Calculated properties

crystal & space group & case & method & remark & result \\
\hline
AlLaTe$_{2}$ & Pm, No. 6 & bismuth incorporated on the tellurium sublattice (BiTe) (next to 1 Al), site fraction 1/12 & SG4 & - & substitution energy E$_{sub}$ 1.69 eV \\
CoLa$_{4}$Mg & F$\bar{4}$3m, No. 216 & - & HSEsol & - & electronic DOS in a window of about ±0.4 eV centered on the Fermi energy 0.812 states/eV per atom \\
AgCu3 & R-3m & - & DFT-PBEsol & - & electronic DOS in a window of about ±0.2 eV centered on the Fermi energy 0.292 states/eV per atom; G$_{Hill}$ 45.60 GPa; E$_{VRH}$ 124.2 GPa; c$_{11}$ 229.2 GPa; c$_{12}$ 120.2 GPa; c$_{13}$ 101.7 GPa \\
LiNbO3-type ZnGeO$_{3}$ & - & nickel incorporated on the zinc sublattice (NiZn), site fraction 1/8 & optPBE-vdW & - & total spin moment per cell 1.999 μB; highest spin magnetic moment among all atomic sites 1.547 μB \\
Ga5AlPSb5 & P1 & - & optB86b-vdW & - & computed HOMO-LUMO energy gap ΔE$_{HL}$ 0.000 eV \\
Ga$_{6}$Fe$_{6}$Hf & Immm, No. 71 & - & DFT (r2SCAN) & - & electronic DOS in a window of about ±0.4 eV centered on the Fermi energy 0.457 states/eV per atom; near-E$_{F}$ spin polarization 1.36 %; highest spin magnetic moment among all atomic sites 2.548 μB \\
GaIn$_{7}$Se$_{8}$ & Cm, No. 8 & ultrathin sheet, 1-layer & HSE12s+SOC & - & computed bandgap 2.38 eV \\
Pd$_{5}$NbMg$_{4}$ & P4/mmm, No. 123 & - & PET-MAD-S 1.6 (machine-learned potential) & - & lowest zone-center optical phonon frequency (negative if imaginary) 52.88 cm⁻¹ \\
Au$_{2}$Pd$_{9}$Cr & P4/mmm, No. 123 & neutral antisite gold on the palladium sublattice (AuPd) (site 2 of 4), 24-site supercell, all Δμ = 0 relative to the elemental phases & DFT-PBEsol & not the ground state & defect formation energy -0.04 eV \\
PtCo$_{2}$Fe & P4/mmm, No. 123 & - & DFT (r2SCAN) & - & electronic DOS in a window of about ±0.4 eV centered on the Fermi energy 0.709 states/eV per atom; near-E$_{F}$ spin polarization -66.76 %; highest spin magnetic moment among all atomic sites 3.176 μB \\
Ga$_{4}$Mn & R$\bar{3}$m, No. 166 & iron incorporated on the gallium sublattice (FeGa), site fraction 1/24 & optPBE-vdW & - & electronic DOS in a window of about ±0.4 eV centered on the Fermi energy 0.370 states/eV per atom; near-E$_{F}$ spin polarization -3.72 %; total spin moment per cell 2.067 μB; highest spin magnetic moment among all atomic sites 2.083 μB \\
Ti4IrAu & P4/mmm & - & hybrid DFT (HSE06) & - & electronic DOS in a window of about ±0.2 eV centered on the Fermi energy 0.325 states/eV per atom \\